First-principles data

crystal & space group & method & remark & formation energy [eV/atom] \\
\hline
CoHg3O4 & Cm & DFT-LDA & doubtful: it includes the strain energy of another functional's geometry & -0.65 \\
Mg$_2$ZrO$_4$ & Fd$\bar{3}$m & WC & - & -3.11 \\